LDA predicts that neutral antisite titanium on the aluminum sublattice (Ti_Al) (next to 8 Al, 3 Nb and 1 Ti) in Al6NbTi (C2/m, #12) (calculated in a cell of 24 atoms) has an avg. 1NN radial relaxation around the defect (+ outward, − inward) of -0.007 Å and a largest displacement of a host atom of 0.035 Å. GGA-PBE gives a neutral Si vacancy (next to 5 Co, 2 Ir and 6 Si) in IrCo3Si4 (R3) (32-atom cell) an avg. 1NN radial relaxation around the defect (+ outward, − inward) of -0.025 Å and a largest displacement of a host atom of 0.156 Å.